[rev-vdW-DF2] the reaction 2 Al(CH3)2Cl(g) + 1/2 [CoCl2]2(g) + H2(g) → Co(s) + 2 Al(CH3)Cl2(g) + 2 CH4(g) (remark: this method missed its lab check, putting depositions too far uphill): electronic energy change of the reaction, ΔE = -4.08 eV, Gibbs free energy of reaction at 200 °C and 1 bar partial pressure of each gas = -3.88 eV, Gibbs free energy of reaction at 300 °C and 1 bar partial pressure of each gas = -3.87 eV, Gibbs free energy of reaction at 400 °C and 1 bar partial pressure of each gas = -3.86 eV
[RPBE//rev-vdW-DF2] the reaction Rh(C2H4)2(Cp)* → Rh(cyclo[CCHCHCHCH])(C2H4)2* + H* on Rh(211) (remark: the barrier may be far too high, as the path may not begin at the reactant's lowest pose; only an estimate, as no saddle converged): ETS − EIS, with the adsorbed reactant as initial state = 0.66 eV, transition-state level on the energy profile, with the gas-phase reactant as zero = 0.39 eV
[r2SCAN+rVV10] freestanding polar orthorhombic (Pmn2_1) HfO2 (110) slab with 5 cation layers, Miller indices referred to a 3.4 × 5.1 × 3.8 Å cell, 1 HF adsorbed per 47 Å² surface cell on each side (remark: not checked against measurements): effective coordination number in cation layer 1 from the surface, averaged over both faces = 5.8, effective coordination number in cation layer 2 from the surface, averaged over both faces = 6.7, effective coordination number in cation layer 3 from the surface, averaged over both faces = 6.6
[transition-state theory on optB88-vdW//r2SCAN+rVV10] amorphous SiO2 with 4.1 OH/nm², reaction [C2H3O2]* + Mo(NMe2)4 → NMe2* + [C2H3O2]Mo(NMe2)3 (Mo(NMe2)4 = tetrakis(dimethylamido)molybdenum) at a full inhibitor layer of acetic acid (bound by AcOH + OH* → C2H3O2* + H2O; 3.4 per nm²), lateral cell area 1.45 nm², under 10 Pa of gas (remark: not checked against measurements; an unconfirmed saddle; one patch of a glass that a learned potential made; the slab has a lower form; with estimated vibrations): Arrhenius activation energy at 250 °C, relative to the adsorbed state = 0.64 eV, common logarithm of the forward reaction rate coefficient (per second, from the adsorbed state) at 250 °C = 6.9, log10 kr (reverse reaction, kr in s⁻¹) at 250 °C = 4.8, lg of the reactive collision probability at the surface at 250 °C = -6.3
[HSE06 on r2SCAN geometries] amorphous indium gallium zinc oxide with an atomic ratio of In:Ga:Zn = 2:3:1, Ga atom (neighbours O at 1.83, 1.83, 1.84 and 1.86 Å; nearest metal Ga at 2.84 Å; 4.58 Å from the defect) at an O vacancy (charge +1; the missing O was bonded to 1 In and 2 Ga; nearest metals Ga at 1.8 Å, In at 1.9 Å, Ga at 2.8 Å, Ga at 3.2 Å and Ga at 3.6 Å) (remark: a learned potential made the glass; this form is never the stable one in HSE06): s-like net spin within the atom's PAW radius = 0.001 electrons, α minus β p-electron population in the atom's PAW sphere = 0.001 electrons, local d spin magnetization in the PAW sphere = 0.001 electrons
[a collision-limit estimate on PBE0-D3(BJ)] the gas-phase reaction ZnMe(iPr) → ZnMe + iPr (remark: not checked against measurements): log10 of an upper bound on the high-pressure rate constant in s⁻¹ at 200 °C = -8.2, log10 of an upper bound on the high-pressure rate constant in s⁻¹ at 300 °C = -3.5, log10 of an upper bound on the high-pressure rate constant in s⁻¹ at 400 °C = -0.2
[HSE06 on r2SCAN geometries] InGaZnO4 in a low-density amorphous state at 5.53 g/cm³, Ga atom (bonded to 4 O; 3.30 Å from the defect) at an O vacancy (charge +2; the missing O was bonded to 2 In, 1 Ga and 1 Zn; nearest metals Zn at 2.2 Å, In at 2.5 Å, In at 2.6 Å, Ga at 3.0 Å and Ga at 3.3 Å) (remark: such values missed their lab check; a learned potential made the glass; includes a lasting rearrangement of the glass): quadrupole interaction constant C_Q of the ⁷¹Ga nucleus = -31.0 MHz
[B2GP-PLYP-D3(BJ)//ωB97X-D3(BJ)] bond breaking in a free MnBr molecule to give neutral Mn and Br atoms (remark: not checked against measurements; includes a large, rough spin-orbit shift): dissociation energy at 0 K = 2.85 eV
[r2SCAN+rVV10//rev-vdW-DF2] Ti(CH3)Cl3* + AlH3* -> Ti(CH3)Cl2* + AlH3Cl* on γ-TiAl(110) with Al termination (remark: the same calculation in rev-vdW-DF2 missed its lab check; the slab's lower magnetic state isn't used): barrier height from the separately adsorbed reactants = 1.29 eV
[transition-state theory on r2SCAN+rVV10] clean Cu(110) surface, reaction BuSH → SH* + C4H9* (BuSH = butanethiol), lateral cell area 1.08 nm², under 10 Pa of gas (remark: this method missed its lab check on sticking probabilities; with estimated vibrations): lg(A/s⁻¹) for the forward reaction of the adsorbed reactant, T = 250 °C = 13.0, common logarithm of the forward reaction rate coefficient (per second, from the adsorbed state) at 250 °C = 3.1
[optB88-vdW//r2SCAN+rVV10] clean W(110) surface, MoO2Cl2 adsorbed on a full inhibitor layer of butylphosphonic acid (bound by BuPO3H2 → PC4H10O3* + ½ H2; 5.4 per nm²), less one molecule per cell,, 1.48 nm² periodic slab model (remark: not checked against measurements; it binds more strongly between the inhibitors; the adsorbed precursor is ionized, so this holds only at about one per cell; the reference layer relaxed to a lower form): adsorption energy for molecular (undissociated) adsorption, negative if favourable = -1.45 eV
[PBEsol] wurtzite-structure AlN containing 25 at.% calcium and 25 at.% hafnium relative to total cations, zero stress, one Al24Ca12Hf12N48 special quasirandom structure (SQS) (remark: the same calculation in r2SCAN+rVV10 missed its lab check): kt2 (electromechanical coupling) = 28.5 %
[RPBE//rev-vdW-DF2] C2H5* + O* → CH3CH* + OH* on Ir(111) (remark: not checked against measurements): reaction energy E_rxn, non-interacting separate adsorbates = 0.19 eV
[r2SCAN+rVV10] silicon (100) surface in the 2×1 reconstruction with one fluorine atom bonded to each dimer atom, C atom (in C2H5; bonded to 3 H and C) of reacted GaEt3 (split into C4H10FGa (with F from the slab, with no bond to the surface) and C2H5 (on Si)), coverage = 0.85/nm2 (remark: other products may be lower): C–H bond length = 1.09 Å, C-C bond distance = 1.53 Å, height along the surface normal, measured from the adsorbate-free slab's topmost heavy atom = 1.3 Å
[LC-ωPBE-D3(BJ)/SMD//B3LYP-D4] aqueous cleavage of the Si-O bond of Si(OH)2(O⁻)-OSiH3 (a cluster model of SiO2 in an alkali) by OH⁻, explicit solvation by 3 further H2O, 1 mol dm⁻³ etchant, by an associative mechanism (remark: this method missed its lab check; the change with temperature is unreliable; continuum solvation is poor at so high a charge): log10 k (Eyring, per bond, k in s⁻¹, 80 °C, 1 M etchant) = 2.2
[transition-state theory with Eckart tunneling on ωB97M-V//ωB97X-D3(BJ)] formation of PtH(CH2CHCH2)2(NH2) from Pt(CH2CHCH2)2 and NH3 by gas-phase oxidative addition (remark: this method missed its lab check on rates; may be far slower at low pressure): log₁₀ reaction probability per collision (100 °C, high-pressure limit) = -29.0, log₁₀ reaction probability per collision (200 °C, high-pressure limit) = -23.6, log₁₀ reaction probability per collision (300 °C, high-pressure limit) = -20.1, log₁₀ reaction probability per collision (400 °C, high-pressure limit) = -17.6